{"compound": "vitreous Si4O5N2", "system": "reaction Si-N + H2 → Si-H + H-N of one molecule with one Si-N bond, one site selected as typical, initial bond length 1.71 Å, attacked Si linked to 1 O and 3 N, leaving-group N to 3 Si at 113° and 119° to the bond being broken", "method": "r2SCAN on r2SCAN+rVV10 geometries", "remark": "the same calculation in r2SCAN+rVV10 missed its lab check on reaction energies; a learned potential made the glass; the attacked bond doesn't fully break", "ΔEr with respect to the isolated gas molecule and the empty glass host (exothermic if < 0) [eV]": 2.01}
{"compound": "N on Si's site near the interface of pseudomorphic Si0.75Ge0.25 on Si(001)", "system": "2.4 Å deep in Si0.75Ge0.25, measured from interface 1, 4-fold coordinated by Si", "method": "r2SCAN", "remark": "one site in one model; the same calculation in HSE06 missed its lab check", "U_eff (q = 0) [eV]": 0.49}
{"compound": "Si3N4", "system": "recoiling Si atom, β-Si3N4 structure, bonded to 4 N, 182-atom cell at 0 K, kicked about 3° off [0001], 31° from pointing at a bonded neighbour, on a line that passes 0.1 Å from the Si atom 2.9 Å ahead, one trajectory after a recoil of 106 eV", "method": "r2SCAN molecular dynamics", "recoil atom kinetic energy after 412.98 fs [eV]": 0.11}
{"compound": "Si substituting for Al at the Σ5 (310)[001] symmetric tilt grain boundary in θ-CuAl2", "system": "boundary loaded with 1.1 solute atoms per nm²", "method": "r2SCAN", "remark": "may include another fault beside the boundary", "minimum Si-Cu internuclear distance [angstrom]": 2.45, "minimum Si-Al internuclear distance [angstrom]": 2.54, "Bader partial charge on the Si solute [e]": -1.42, "segregation-induced normal expansion of the grain boundary, relative to the undecorated boundary [angstrom]": -0.02}
{"compound": "a-InGaZnO (In:Ga:Zn = 5:1:3)", "system": "In atom (bonded to 5 O; 3.83 Å from the defect) at interstitial H (charge +1; as a hydroxyl; nearest metals Zn at 2.4 Å, Zn at 2.5 Å, Zn at 2.5 Å, In at 2.6 Å and In at 2.7 Å)", "method": "r2SCAN", "remark": "such values missed their lab check, which had only other elements; a learned potential made the glass; the structure isn't a minimum in HSE06; includes a lasting rearrangement of the glass; the sign means little, as η is near 1", "quadrupole coupling constant C_Q of ¹¹⁵In [MHz]": -272, "EFG asymmetry parameter η": 0.98}
{"compound": "MoSi2", "space_group": "I4/mmm", "system": "free-standing 2.94 nm thick (110) film, 13 atomic layers, with 5.6 F atoms/nm² adsorbed in an ordered layer on the top face", "method": "PBEsol on rescaled r2SCAN geometries", "remark": "this method missed its lab check on elements' work functions", "mean work function φ (upper and lower surfaces) [eV]": 4.91}
{"compound": "a shorted capacitor of polar (Pca21) ZrO2 (001) between N-ended ZrN(111) electrodes", "system": "8 cation planes thick, rock-salt ZrN strained to fit the film, single domain, polarization counted from cubic fluorite", "method": "r2SCAN+rVV10", "remark": "not checked against measurements", "min. principal electrode strain for lattice matching to the film (tensile > 0) [%]": -6.2, "electrode ε1 (higher principal value, matched to film, tensile +) [%]": -6.0}
{"compound": "Rh(acac)(cod) adsorbed on Rh(211) precovered with 4.5 Si per nm²", "system": "1.78 nm² cell, acac: acetylacetonate, cod: 1,5-cyclooctadiene", "method": "rev-vdW-DF2", "remark": "this method missed its lab check on clean surfaces", "binding energy to the surface (negative if bound) [eV]": -3.19}